Calculated properties

- a-In-Ga-O (cation ratio In:Ga = 1:5), O atom (of a hydroxyl; neighbours Ga at 1.98 Å (which has 5 O), Ga at 2.24 Å (5 O), In at 2.27 Å (6 O); H at 0.973 Å; 0.97 Å from the defect) at interstitial H (charge -1; as a hydroxyl; nearest metals Ga at 2.5 Å, In at 2.5 Å, Ga at 2.5 Å, Ga at 2.8 Å and In at 2.9 Å): DFT (r2SCAN) (remark: such values missed their lab check; a learned potential made the glass; metals trap two of the electrons, and in HSE06 such forms are almost never as stable as charge +1) ¹⁷O quadrupole coupling constant (C_Q) -6.44 MHz, electric field gradient asymmetry parameter 0.21
- amorphous In-Ga-Zn oxide (In:Ga:Zn = 4:1:1), O atom (bonded to 3 In and 1 Zn; 3.34 Å from the defect) at interstitial H (charge +1; as a hydroxyl; nearest metals In at 2.5 Å, In at 2.6 Å, In at 2.8 Å, Ga at 3.1 Å and In at 3.1 Å): HSE06 on r2SCAN geometries (remark: such values missed their lab check; a learned potential made the glass) ¹⁷O quadrupole coupling constant (C_Q) 3.08 MHz
- amorphous phase of In-Ga-Zn-O with 5:1:6 cation stoichiometry, O atom (bonded to 4 In; 3.22 Å from the defect) at interstitial H (charge -1; as H on metal; nearest metals Zn at 1.7 Å, Zn at 1.7 Å, Zn at 1.8 Å, In at 2.9 Å and Zn at 3.3 Å): LAK on r2SCAN geometries (remark: such values missed their lab check; a learned potential made the glass; usually not the lowest form at this charge; includes a lasting rearrangement of the glass) ¹⁷O quadrupole coupling constant (C_Q) -1.09 MHz
- amorphous In-Ga oxide (In:Ga = 1:1), O atom (bonded to 1 In and 2 Ga; 3.02 Å from the defect) at an O vacancy (charge 0; the missing O was bonded to 3 Ga; nearest metals Ga at 1.5 Å, Ga at 1.7 Å, Ga at 2.5 Å, In at 3.0 Å and Ga at 3.3 Å): HSE06 on r2SCAN geometries (remark: such values missed their lab check; a learned potential made the glass) ¹⁷O quadrupole coupling constant (C_Q) 5.98 MHz
- amorphous InGaZnO4 of low density (5.53 g/cm³), O atom (bonded to 4 In; to 3 In without the defect; 3.69 Å from the defect) at an O vacancy (charge 0; the missing O was bonded to 3 In; nearest metals In at 1.8 Å, In at 2.3 Å, In at 2.3 Å, Ga at 3.6 Å and Zn at 3.6 Å): HSE06 on r2SCAN geometries (remark: such values missed their lab check; a learned potential made the glass) ¹⁷O quadrupole coupling constant (C_Q) 4.04 MHz
- amorphous In-Ga-Zn oxide (In:Ga:Zn = 1:3:6), O atom (bonded to 1 Ga and 2 Zn; 3.06 Å from the defect) at an O vacancy holding one H (charge +1; as H on metal; the missing O was bonded to 1 In, 2 Ga and 1 Zn; nearest metals Ga at 1.8 Å, Zn at 1.9 Å, In at 2.6 Å, Ga at 2.9 Å and Ga at 3.3 Å): DFT (r2SCAN) (remark: such values missed their lab check; a learned potential made the glass; includes a lasting rearrangement of the glass) ¹⁷O quadrupole coupling constant (C_Q) 5.04 MHz, electric field gradient asymmetry parameter 0.78
- a-In-Ga-O (cation ratio In:Ga = 1:2), O atom (bonded to 1 In and 2 Ga; 2.75 Å from the defect) at an O vacancy (charge 0; the missing O was bonded to 2 In and 2 Ga; nearest metals Ga at 1.5 Å, In at 1.9 Å, In at 2.3 Å, Ga at 2.5 Å and Ga at 3.4 Å): LAK on r2SCAN geometries (remark: such values missed their lab check; a learned potential made the glass) ¹⁷O quadrupole coupling constant (C_Q) 5.27 MHz
- amorphous phase of In-Ga-Zn-O with 2:1:2 cation stoichiometry, O atom (bonded to 3 In; 3.49 Å from the defect) at an O vacancy holding two H (charge +2; as one H on metal and a hydroxyl; the missing O was bonded to 1 In, 1 Ga and 2 Zn; nearest metals Zn at 1.8 Å, Zn at 2.0 Å, Ga at 2.2 Å, In at 2.9 Å and Zn at 3.3 Å): DFT (r2SCAN) (remark: such values missed their lab check; a learned potential made the glass) ¹⁷O quadrupole coupling constant (C_Q) 4.09 MHz, electric field gradient asymmetry parameter 0.73